1. B20 RhGe (space group No. 198): DFT-PBEsol (remark: doubtful) density of states within about 0.2 eV of the Fermi energy 0.216 states/eV per atom
2. HfSnSSe₃ (space group No. 156), S-site Br (Br_S), on 1 of 4 sublattice sites: r²SCAN+D3(BJ) energy of substitution -0.01 eV
3. HfZr3 (space group P63/mmc), (0001) surface, 10.2 Å film: DFT-PBEsol average distance from each atom to its closest neighbor 3.008 Å, geometric slab thickness excluding atomic radii 7.454 Å, separation of the closest pair of atoms 3.007 Å
4. Ga2Al2GeO8 (space group C2/m), (001) surface, 7.6 Å film: DFT-PBEsol ionisation energy 6.76 eV
5. Cd₃HgSb₄S₈Cl₄ (space group No. 6): PBEsol+D3 CBM effective mass 0.44 mₑ
6. Pt₃Zn₃Ge₂ (space group No. 6), Zn-site Al (Al_Zn) (next to 5 Pt and 1 Zn), on 1 of 12 sublattice sites: DFT-r2SCAN (remark: doubtful: it includes the strain energy of another functional's geometry) energy of substitution -0.87 eV
7. Hf2Zr2N3 (space group R3m), (11-20) surface, 4.8 Å film: r²SCAN+rVV10 (remark: doubtful: it includes the strain energy of another functional's geometry) specific surface energy 2.69 J/m^2
8. zinc-blende AlP, (110) face, t_film = 11.7 Å: HSE06@PBE calculated bandgap 2.01 eV [expt.: bulk AlP (F-43m): band gap 2.5 eV (0 K)]